Calculated properties

DFT-r2SCAN gives an added N atom (bonded to 1 Si at 1.69 Å and 1 Ta at 1.78 Å with an angle of 129°; 2.0 Å into the amorphous SiO2 from the electrode's outer plane) at interstitial N (2.0 Å into the amorphous SiO2 from the electrode's outer plane) in a stack of TaN(001)/a-SiO2/TaN(001) MIM structure with 4.0 added oxygen atoms per nm² (remark: one small model of the interface; atoms move off their sites) a net atomic charge of N from Bader analysis of the ground state of -1.62 e and a number of electrons gained by the core-ionized atom in bands within ~1 eV of EF of 0.00.

r²SCAN + T-matrix gives a Fe interstitial (Fe_i) in 4H-SiC (space group P63mc) (4H polytype, charge +2) (remark: not checked against measurements; the defect's scattering is probably a little low; a charged defect's resonance can depend on the cell's size) a lowest resonance frequency in phonon scattering from the phase shifts, including broad resonances of 9.3 THz.

DFT-r2SCAN gives a free-standing 0.59 nm thick (101) film of MoSi2 (space group I4/mmm) (6 atomic layers, both faces Si-terminated and cut 0.99 Å above the next Mo layer, with 7.4 N atoms/nm² adsorbed in an ordered layer on the top face, 300 K, current along [1-1-1]) (remark: not checked against measurements; partly reconstructed from the ideal cut; magnetic here, unlike the bulk, perhaps spuriously; functionals differ widely on its moments) a ballistic electrical conductance per unit width with a rigid -0.2 eV shift of the Fermi level of 3.74 G₀/nm, a ballistic electrical conductance per unit width with a rigid -0.1 eV shift of the Fermi level of 3.47 G₀/nm, a ballistic electrical conductance per unit width with a rigid +0.1 eV shift of the Fermi level of 3.54 G₀/nm and a ballistic electrical conductance per unit width with a rigid +0.2 eV shift of the Fermi level of 3.63 G₀/nm.

DFT-r2SCAN gives a free-standing 0.91 nm thick (112) film of Al3Ti (space group I4/mmm) (D022 structure, 4 atomic layers, 300 K, current along [11-1], by projection on atomic spheres) (remark: magnetic here, unlike the bulk, perhaps spuriously; functionals differ widely on its moments) a fraction of the ballistic conductance carried by layer 1 from the top (Al/Ti) of 30.8 % and a fraction of the ballistic conductance carried by layer 2 from the top (Al/Ti) of 19.2 %.

HSE06-D3(BJ)//r²SCAN+rVV10 predicts that the reaction Mg* + 2 Cl* + dmpe(g) → Mg vacancy + MgCl2(dmpe)(g) (dmpe = 1,2-bis(dimethylphosphino)ethane) at a top Mg atom (originally bonded to 5 Cl) on MgCl2 (10-14) (1.56 nm² cell) (remark: not checked against measurements) has a ΔE_rxn per atom removed (overall reaction) of 1.52 eV.

HSE06-D3(BJ)//r²SCAN+rVV10 gives the etch step (*Si)2SiCl2 + Cl(g) → (*Si)SiCl3 + *Si• (Cl• breaking the Si-Si back bond; once the site has reacted with 1 Cl2) on Si(111) covered by 1 ML Cl (one per top Si atom) (1.15 nm² cell) (remark: this method missed its lab check on barriers; an adsorbed atom starts beneath the surface; includes the strain of a crowded layer; its electronic state is in doubt; other bonds change too; semilocal DFT tends to lower or remove radicals' barriers) an activation energy of the reverse reaction of 2.36 eV.

PBEsol with a finer k-mesh on r²SCAN+rVV10 geometries predicts that a shorted capacitor of polar (Pca21) HfO2 (111) between Ag(111) electrodes (6 cation planes thick, fcc Ag strained to fit the film, abrupt single-domain model, polarization counted from cubic fluorite) (remark: the same calculation in HSE06 missed its lab check; the electrode is strained by up to 7.0%; an electrode reconstructed) has a Φn (P pointing away from the interface) of 1.71 eV, an electron Schottky barrier height with polarization pointing toward the interface of 1.13 eV, a Schottky barrier for holes ΦBp (P away from the contact) of 2.64 eV and a hole Schottky barrier height with polarization pointing toward the interface of 3.22 eV.

r²SCAN+rVV10 predicts that the polar Pca2₁ phase of ZrO2 with 6.25 cat.% Nd and compensating vacancies on 1.56% of O sites ((001) film at -2% biaxial strain, one quasi-random Zr30Nd2O63 cell) (remark: not checked against measurements) has an a-axis length of 5.189 Å, a b-axis lattice constant of 4.982 Å and a cell parameter c of 5.192 Å.

r²SCAN with semicore states gives an O atom (bonded to 1 In and 3 Zn at 1.93 to 2.47 Å) in a-InZnO (In:Zn = 1:2) (defect-free, quenched sample 4) (remark: such values missed their lab check; a learned potential made the glass) a ¹⁷O NMR quadrupolar coupling parameter C_Q of -1.69 MHz.

optB88-vdW//rev-vdW-DF2 gives HCO on Ir(111) in the presence of preadsorbed Cp (1.9 × 10¹⁴ cm⁻²) (1.61 nm² cell) (remark: the same calculation in rev-vdW-DF2 missed its lab check on clean surfaces; the layer has a lower arrangement that the search missed; the clean surface's cell may differ in width) an adsorption energy difference from the bare surface (positive if weaker) of 0.09 eV.

PBEsol on r²SCAN+rVV10 geometries gives a short-circuited HfN(111)/HfO2(001)/HfN(111) capacitor with a polar Pca2_1 film and Hf-terminated electrodes (8 cation planes thick, rock-salt HfN strained to fit the film, abrupt single-domain model, polarization counted from cubic fluorite) (remark: the same calculation in HSE06 missed its lab check; the electrode is strained by up to 5.8%) a Φn (P pointing away from the interface) of 0.92 eV, an electron Schottky barrier height with polarization pointing toward the interface of 1.63 eV, a Schottky barrier for holes ΦBp (P away from the contact) of 3.50 eV and a hole Schottky barrier height with polarization pointing toward the interface of 2.79 eV.

r²SCAN+rVV10 on rescaled rev-vdW-DF2 geometries gives scandium incorporated at one Al lattice site 2.3 Å beneath the Al-terminated (001) surface of CuAl2 (θ) (remark: the same calculation in rev-vdW-DF2 missed its lab check on pure metals) a formation energy of substitutional Sc on the Al site (referenced to the elemental solids) of -0.59 eV and a segregation energy relative to the equivalent site 4.7 Å below the surface (negative if this site is favored) of 0.23 eV.

LAK on r²SCAN geometries predicts that an In atom (bonded to 5 O at 2.09 to 2.38 Å) in amorphous In-Ga-Zn oxide (In:Ga:Zn = 3:2:1) (defect-free, quenched sample 4) (remark: such values missed their lab check, which had only other elements; a learned potential made the glass) has a ¹¹⁵In NQCC (C_Q) of 208 MHz.

r²SCAN ΔSCF on r²SCAN+rVV10 geometries predicts that an O atom (bonded to H and C, and to 2 La of the surface) of intact adsorbed HCOOH on adsorbate-free hexagonal La2O3(0001) (coverage 0.83 per nm²) (remark: its lab check passed, but had no case like this; at best metastable, as a reacted form is lower; a bond of the surface opens; a little less sure, as it converged slowly) has an O 1s BE (vs. E_vac of the adsorbate-free surface, one-point calibration to experiment) of 537.00 eV.

DFT-r2SCAN gives the Si–N complex (Si_Ga–N_i) in GaN (charge +1, Cs symmetry, local vibrational mode: the 10th highest of 11, in a phonon gap) a fractional contribution of the defect's nitrogen atom to the kinetic energy of the mode of 0.04 and an inclination to the c axis of the motion of the silicon atom in the defect of 87 °.

LAK on r²SCAN geometries predicts that an O atom (bonded to 1 In, 1 Ga and 2 Zn at 1.88 to 2.48 Å) in amorphous InGaZnO_x (In/Ga/Zn molar ratio 1/2/1) (defect-free, quenched sample 6) (remark: such values missed their lab check; a learned potential made the glass; the sign means little, as η is near 1) has a ¹⁷O NMR quadrupolar coupling parameter C_Q of 1.71 MHz.